cubic titanium difluoride (TiF2) (Fm-3m, no. 225)
functional: r2SCAN+rVV10
theoretical bandgap energy: 1.1 eV